First-principles data

- HfNb₃Zn₄ (I4/mmm, tetragonal): MACE-MPA-0 (machine-learned potential) heat of formation -0.1 eV atom⁻¹
- Nb₃Ru (P4/mmm, tetragonal): PBEsol heat of formation -0.2 eV atom⁻¹
- Ti8Pb3Ge (Imm2): r²SCAN heat of formation -0.2 eV atom⁻¹
- Au₂CuZn₄ (R3̄m, rhombohedral): PET-MAD-S 1.6 (machine-learned potential) heat of formation -0.2 eV atom⁻¹
- CsNaMg₂As₂ (P4mm, tetragonal): OFR2 heat of formation -0.7 eV atom⁻¹
- SrPtCuZn (R3m, rhombohedral): PET-OMAD-S (machine-learned potential) heat of formation -0.5 eV atom⁻¹
- Ge₅SSe₂Te₂ (R3m, rhombohedral): r²SCAN (remark: doubtful: it relaxed to a cell whose proportions differ from the given one's by over 8%) heat of formation -0.1 eV atom⁻¹
- InTaSe₄ (P2/c, monoclinic): HSE06 heat of formation -0.6 eV atom⁻¹
- HgAl4Sb4S (R3m): PBEsol heat of formation -0.2 eV atom⁻¹
- CaAg2SiSe2S2 (C2): HSE06 heat of formation -0.9 eV atom⁻¹
- CdGa₄P₄S (R3m, rhombohedral): PET-OMAD-S (machine-learned potential) heat of formation -0.4 eV atom⁻¹
- TiOs₂Pb (Fm3̄m, cubic): PET-MAD-S 1.6 (machine-learned potential) heat of formation 0.1 eV atom⁻¹
- BaAg₂Se₂ (P3̄m1, trigonal): PET-OMAD-S (machine-learned potential) heat of formation -0.9 eV atom⁻¹
- Cu2Al2SO3 (Cm): PBEsol heat of formation -1.6 eV atom⁻¹
- Mg₂NiPd (Fm3̄m, cubic): optPBE-vdW heat of formation -0.5 eV atom⁻¹
- BaNiSe₃ (P6₃/mmc, hexagonal): r²SCAN heat of formation -1.0 eV atom⁻¹